compound & space group & functional & remark & highest zone-center phonon [cm⁻¹] \\
\hline
Ti4CoAu3 & P4/mmm & MACE-MPA-0 (machine-learned potential) & without LO-TO splitting & 242 \\
Pb2CdBeTe4 & P3m1 & PET-OMat-S (machine-learned potential) & without LO-TO splitting & 390 \\
Rb2VBr5 & I4mm & PET-OMat-S (machine-learned potential) & without LO-TO splitting & 302 \\
SrAuS2 & R-3m & DFT-HSE06 & without LO-TO splitting & 384 \\